Computed values

crystal & case & functional & remark & electron barrier shift ΔΦe at the upper interface (nonstoichiometric minus stoichiometric) [eV] \\
\hline
a shorted capacitor of polar (Pca21) Hf0.5Zr0.5O2 (001) between W(110) electrodes & 8 cation planes thick, ordered alloy, bcc W strained to fit the film, abrupt single-domain model, polarization counted from cubic fluorite, with Mo in place of all the outermost cations and 1 O added for each outermost cation at its top interface, polarized away from the top interface & TASK on r2SCAN+rVV10 geometries & not checked against measurements; sensitive to spin & 0.76 \\
ferroelectric Pca2_1 HfO2(001) film sandwiched between Ti-terminated TiN(111) electrodes under short-circuit conditions & 8 cation planes thick, rock-salt TiN strained to fit the film, abrupt single-domain model, polarization counted from cubic fluorite, with 1/2 O added and 1/2 H added for each outermost cation at its top interface, polarized away from the top interface & RPBE on r2SCAN+rVV10 geometries & not checked against measurements & -0.02 \\
ferroelectric Pca2_1 Hf0.5Zr0.5O2(001) film sandwiched between Ti-terminated TiN(111) electrodes under short-circuit conditions & t = 8 cation layers, ordered alloy, B1 TiN strain-matched to the film, abrupt monodomain model, P = 0 for cubic fluorite, 1/2 excess H per outermost cation at the top interface, P pointing from top to bottom & PBEsol on r2SCAN+rVV10 geometries & not checked against measurements; the film became distorted at an interface; the reference film became distorted at an interface & 0.08 \\
short-circuited CoSi2(001)/Hf0.5Zr0.5O2(001)/CoSi2(001) capacitor with a ferroelectric Pca2_1 film and Si-terminated electrodes & 8 cation planes thick, ordered alloy, fluorite-type CoSi2 strained to fit the film, abrupt single-domain model, polarization counted from cubic fluorite, with 1/2 O added for each outermost cation at its top interface, polarized toward the top interface & TASK on r2SCAN+rVV10 geometries & not checked against measurements; the electrode is strained by up to 5.1% & -0.55 \\
tetragonal P4mm BaTiO3(001) ferroelectric capacitor with Pt(001) electrodes under short-circuit boundary conditions & 17-cation-plane film, BaO-ended, fcc Pt epitaxially strained to the film, abrupt interfaces, one polar domain, outermost cation layer at the top interface 100 % Pb, positive bound charge at the top interface & r2SCAN+rVV10 & not checked against measurements & -0.46 \\
MFM capacitor at V = 0 (film: Pca21 Hf0.5Zr0.5O2 (001), both electrodes: Mo (110)) & t = 8 cation layers, cation-ordered, Mo (bcc) strained to lattice-match the film, abrupt monodomain model, P = 0 for cubic fluorite, upper interface with Sc on every outermost cation site and 1/2 V_O per site, P up (toward the upper interface) & TASK on r2SCAN+rVV10 geometries & not checked against measurements; the film became distorted at an interface & -0.79 \\
wurtzite AlN(0001) capacitor with Ru(0001) electrodes under short-circuit boundary conditions & 8 cation planes thick, hcp Ru strained to fit the film, abrupt single-domain model, with 1/3 N removed for each outermost cation at its top interface, polarized away from the top interface & PBEsol on r2SCAN+rVV10 geometries & not checked against measurements; sensitive to the k-mesh in the reference capacitor & -0.61 \\
MFM capacitor at V = 0 (film: Pca21 HfO2 (111), both electrodes: Ru (0001)) & 6 cation planes thick, hcp Ru strained to fit the film, abrupt single-domain model, polarization counted from cubic fluorite, with 1/2 O added and 1/2 H added for each outermost cation at its top interface, polarized toward the top interface & PBEsol on r2SCAN+rVV10 geometries & not checked against measurements & 0.05 \\